{"compound": "PrAu2Si2", "space_group": "I4/mmm", "system": "(100) surface, 4.2 Å film", "method": "DFT-PBEsol", "surface energy σ [J m⁻²]": 1.27}
{"compound": "ordered ZnS0.625Se0.375", "space_group": "Pmm2", "method": "N12", "calculated widest band gap in the vicinity of the Fermi level [eV]": 1.689, "calculated electronic gap between occupied and empty levels [eV]": 1.689}
{"compound": "LaSn2Sb", "space_group": "P4/mmm", "system": "Cd-on-Sb substitution (Cd_Sb), site fraction 1/8", "method": "HISS", "mean density of states in a window of roughly ±0.4 eV centred on EF [states/eV per atom]": 0.467}
{"compound": "MgRuNiAl", "space_group": "F-43m", "method": "DFT-PBEsol", "remark": "without LO-TO splitting", "ω_max(Γ) [cm-1]": 352}